First-principles data

Calculations on Cu in solid solution in cubic ruthenium monosilicide [Pm-3m] (rich limits set by the pure elements or spontaneous vacancies, ignoring other compounds) with RPBE on r²SCAN geometries (remark: not checked against measurements) yield a Ru-rich equilibrium activation enthalpy of interstitial diffusion, with its most stable site as the zero of energy of 6.23 eV and a Si-rich equilibrium activation enthalpy of interstitial diffusion, with its most stable site as the zero of energy of 5.76 eV.
With PBEsol + non-self-consistent spin-orbit coupling on rescaled r²SCAN geometries, we obtain for a free-standing (100) slab, 1.1 nm thick, of cubic purple plague [Fm-3m] (7 atomic layers, both faces Al-terminated) a g(EF), electronic density of states per atom at the Fermi level of 0.392 states/(eV atom).
Calculations on SiHMe3 adsorbed on bare In0.5Ga0.5As(110) (coverage 0.69 per nm², intact) with ωB97M-V//r²SCAN+rVV10 (remark: the same calculation in r2SCAN+rVV10 missed its lab check; the alloy is an ordered stand-in) yield an adsorption energy, negative when adsorption is favourable of -0.73 eV.
With ωB97M-V//r²SCAN+rVV10, we obtain for the reaction Sr* + 2 F* + 2 PEt3(g) → Sr vacancy + SrF2(PEt3)2(g) at a top Sr atom (originally bonded to 7 F) on SrF2(111) facet (1.29 nm² cell) (remark: not checked against measurements) an overall reaction energy per removed atom of 5.31 eV.
Calculations on gaseous La(OH)2 (name: dihydroxolanthanum) with G0W0@ωB97X-D3(BJ)//ωB97X-D3(BJ) (remark: not checked against measurements) yield an EB of occupied level 1 (numbered from the HOMO, degenerate levels grouped) of 5.2 eV, an EB of occupied level 2 (numbered from the HOMO, degenerate levels grouped) of 10.9 eV, an EB of occupied level 3 (numbered from the HOMO, degenerate levels grouped) of 11.1 eV, an EB of occupied level 4 (numbered from the HOMO, degenerate levels grouped) of 14.7 eV, an EB of occupied level 5 (numbered from the HOMO, degenerate levels grouped) of 15.4 eV and an EB of occupied level 6 (numbered from the HOMO, degenerate levels grouped) of 25.0 eV.
With r²SCAN+rVV10//rev-vdW-DF2, we obtain for SiH3N(CH3)2* → N(CH3)2* + SiH3* on Si-terminated CoSi2(111) with 6.3 CH2CHCH2 nm⁻² preadsorbed (1.12 nm² cell) (remark: the same calculation in rev-vdW-DF2 missed its lab check on clean surfaces' barriers; the barrier may be too high, as the path starts above the reactants' lowest state; the surface itself rearranges; the layer rearranges into a higher form than its reference, and a lower one may exist; the search may have missed a lower arrangement of the layer; the barrier may be too low, as DFT didn't follow the whole path; a lower path may have been missed) a transition-state energy referenced to the vapor-phase reactant of 7.13 eV.
With r²SCAN, we obtain for Bi on Ti's site in amorphous TiB2 (mean over sites) (remark: not checked against measurements; a learned potential made the glass; some hops differ from the host atom's; only 2 sites gave a value; sites were chosen for an easy hop of the host's atom) a Q − Q_self for the vacancy hop, with Ti as the self-diffusing atom (barrier difference less binding) of -0.89 eV.
With LAK on r²SCAN geometries, we obtain for an O atom (bonded to 4 Zn; 3.50 Å from the defect) at an O vacancy (charge +2; the missing O was bonded to 4 Zn; nearest metals Zn at 1.9 Å, Zn at 1.9 Å, Zn at 2.1 Å, Zn at 2.3 Å and Zn at 3.4 Å) in amorphous In-Zn-O with In:Zn = 1:5 (remark: such values missed their lab check; a learned potential made the glass; includes a lasting rearrangement of the glass) an oxygen-17 quadrupolar coupling C_Q of -2.19 MHz.
Calculations on the reaction Ni(CH2CHCH2)(Cp)* → Ni(Cp)* + CH2CHCH2* on Ni-terminated δ-Ni2Si(100) (axes b < a < c) precovered with 2.9 N(CH3)2 per nm² (1.05 nm² cell) with harmonic transition-state theory on rev-vdW-DF2 (remark: this method missed its lab check on clean surfaces' barriers; the layer rearranges into a higher form than its reference, and a lower one may exist; an adsorbate's ring lies on the surface, and has nearly left its metal; the surface itself rearranges; may be too fast, as any rise to the separated fragments isn't counted) yield a 200 °C forward rate constant, log10(k/s⁻¹) of 5.7, a 300 °C forward rate constant, log10(k/s⁻¹) of 7.1 and a 400 °C forward rate constant, log10(k/s⁻¹) of 8.1.
With B3LYP-D4/C-PCM, we obtain for the transition state in the aqueous oxidation of the Si-H bond of SiH3-H by H2O2 with HCl (3 further explicit waters, etchant at 1 mol/L, its parts already together, one-step oxidation; at this point: Si-O forms, H-O forms, Si-H breaks, O-O breaks and H transfer) an interatomic distance r(Si-H) for the bond to the departing group of 1.552 angstrom, a magnitude of the imaginary wavenumber of 649 cm⁻¹, a bond-forming Si–O distance of 1.906 angstrom and an angle between the forming bond and the leaving-group bond of 61 deg.
Calculations on the removal of one surface atom as GeH3(g) on Ge(111) bearing one H per top Ge atom, following adsorption of 2.4 HCl per nm² (1.25 nm² cell) with r²SCAN+rVV10 (remark: not checked against measurements; a rebuilt layer, which a real surface needn't reach; an upper bound) yield a removal energy at the easiest site found, with any ligands taken from the surface of 3.10 eV.
Calculations on an F atom (bonded to C; one of 2 alike) of intact adsorbed CF2 on bare Al(111) slab (coverage 0.91 per nm²) with r²SCAN ΔSCF on r²SCAN+rVV10 geometries (remark: not checked against measurements; at best metastable, as a reacted form is lower) yield a F 1s binding energy shift relative to F bonded to C in gas-phase CF2 (work function of the adsorbate-free surface added) of -5.82 eV, a F 1s BE shift, initial-state part (adsorbate-free surface WF added, reference: F bonded to C in gas-phase CF2) of -2.21 eV and an electronic relaxation part of the work-function-corrected fluorine 1s XPS shift vs. F attached to C in CF2 vapour (Φ of the adsorbate-free surface added) of -3.61 eV.
With r²SCAN, we obtain for CdTe [F-43m] (in compression along [110], other stresses relaxed) a Young's modulus E in the linear elastic regime of 40 GPa.
Calculations on the band of the antisymmetric N-C stretch of CH3 bonded to N (mixed with the rock of CH3 bonded to N; the 3rd highest in wavenumber of 3 such; 2 modes per cell) at the reacting site after the step Hf(NMe2)4 → Hf(NMe2)3* + NMe2* on pristine AlN(10-10) (0.9 nm² cell) with r²SCAN+rVV10 (remark: the product may have lower forms) yield a mean length of the bonds involved in the stretch of 1.474 angstrom, an axial component of the bond's Cartesian interatomic force constant of 17.8 eV/Å² and a band composition (share of the assigned motion) of 51 %.
With r²SCAN+rVV10, we obtain for Be-doped wurtzite ZnO with Be on 8.33% of cation sites ((0001) film at +1% biaxial strain, one quasi-random Zn44Be4O48 cell, uniform polarization reversal through the layered hexagonal structure) (remark: not checked against measurements) a transition-state energy for polarization switching, relative to the initial polar state of 202.1 meV per formula unit, an energy difference between the reversed and initial states at fixed dopant positions of 0.0 meV per formula unit and a switched charge density along c divided by two (Ps) of 83.6 μC/cm².
With r²SCAN, we obtain for vacancy-assisted indium migration in cubic RuTi [Pm-3m] (on Ti's site, paired with a vacancy of Ti, rich limits set by the pure elements or spontaneous vacancies, ignoring other compounds) (remark: this method missed its lab check; an upper bound; diffusion in real samples may be far faster) a diffusion activation energy at the equilibrium vacancy concentration under Ru-rich conditions of 4.83 eV and a diffusion activation energy at the equilibrium vacancy concentration under Ti-rich conditions of 6.53 eV.